Calculated properties

formula  case  method  remark  result
unsupported 6-cation-layer (010) slab cleaved from ferroelectric o-HfO2 (Pca21)  polar axis c, 2×1 cell, bare, doped with 1 La for Hf and 1 interstitial H per 53 Å² cell, dopants in the outermost cation layer at the face with the higher vacuum level before doping  one-shot HSE06 on r2SCAN+rVV10 orbitals and geometries  not checked against measurements; the k-mesh can miss a band edge  IP (face with the higher vacuum level prior to doping) 6.97 eV; ionisation energy at the face with the lower vacuum level before doping 8.89 eV; χ, face with the higher vacuum level pre-doping 1.48 eV; E_A at the face with the lower vacuum level prior to doping 3.40 eV; computed band gap (counting any surface states) 5.49 eV
amorphous indium gallium oxide with an atomic In:Ga ratio of 1:5  Ga atom (bonded to 4 O; 3.22 Å from the defect) at an O vacancy (charge +2; the missing O was bonded to 3 Ga; nearest metals Ga at 2.2 Å, Ga at 2.6 Å, Ga at 2.9 Å, Ga at 3.1 Å and Ga at 3.1 Å)  HSE06 on r2SCAN geometries  such values missed their lab check; a learned potential made the glass  ⁷¹Ga QCC (C_Q) 16.3 MHz